At the DFT-r2SCAN level, BaTeSe₂ in C2/c, monoclinic shows a hole mass (harmonic mean over directions) of 0.741 m_e, a shear modulus (Hill average) of 8.99 GPa, a Young's modulus (Hill average) of 22.64 GPa, a Poisson's ratio (Hill average) of 0.259 and a longitudinal speed of sound in a polycrystal of 2.313 km/s.